DFT results

adsorbed SiH on Ru(10-11) was studied in RPBE//rev-vdW-DF2 (remark: the same calculation in rev-vdW-DF2 missed its lab check), where its E_f (vs. SiH4(g), H2(g)) equals -1.97 eV.

Within DD-PBE0, F_O in a-InGaZnO4 (at an O site originally bonded to In at 2.06 Å, Zn at 2.16 Å, In at 2.21 Å, In at 2.24 Å, Fermi level at the conduction band minimum, against ½F2 and ½O2) (remark: a learned potential made the glass; not checked against measurements; one site in one model; includes a lasting rearrangement of the glass) is found to have a defect formation energy E^f[X^q] for q = -1 of 1.39 eV.

adsorbed Mo(OH)Cl4 on Mo(110) was studied in RPBE//rev-vdW-DF2 (remark: the same calculation in rev-vdW-DF2 missed its lab check; some starts fell apart, so it may be short-lived), where its ΔE_f [Mo(s), HCl(g), H2O(g), H2(g) reference] equals -4.23 eV.

adsorbed Ir(CH2CHCH2)(CO)2 on Ir(211) was studied in optB88-vdW//rev-vdW-DF2 (remark: the same calculation in rev-vdW-DF2 missed its lab check), where its ΔE_f [Ir(s), CH4(g), H2O(g), H2(g) reference] equals 2.88 eV.

Within r2SCAN+rVV10//rev-vdW-DF2, adsorbed BBB on Rh(211) (remark: the same calculation in rev-vdW-DF2 missed its lab check; the surface itself rearranges; some starts fell apart, so it may be short-lived; the slab's lower magnetic state isn't used) is found to have an E_f (vs. BH3(g), H2(g)) of -5.25 eV.

MoH2* on the Si-terminated hexagonal MoSi2(10-11) surface was studied in r2SCAN+rVV10//rev-vdW-DF2 (remark: the same calculation in rev-vdW-DF2 missed its lab check; the surface itself rearranges; an adsorbed atom has sunk below the surface), where its formation energy using bulk molybdenum and the gas-phase H2 molecule as references equals 0.15 eV.

Within r2SCAN meta-GGA, a C vacancy near the interface of SiO2 on 4H-SiC(11-20) (3.8 Å into the 4H-SiC from interface 2, at a site bonded to 4 Si, Fermi level at the VBM of 4H-SiC, against graphite) (remark: one site in one model; not checked against measurements) is found to have an E^f (q = +2) of 2.43 eV.

Mo(CH3C(CH2)(CH3)N)((CH3)3CN)(N(CH3)2)2 adsorbed on Si-terminated Mo3Si(110) was studied in rev-vdW-DF2 (remark: this method missed its lab check), where its ΔE_f [Mo(s), CH4(g), NH3(g), H2(g) reference] equals 7.39 eV.